Computed values

ScAsTe(001) surface in #129 by DFT-r2SCAN -> work function 5.8 eV